Task: estimate the r²SCAN+rVV10 result for NbO (110)/HfMo2 (110).
Answer: work of separation 4.02 J/m², shortest distance across 2.14 Å and contact potential -1.45 eV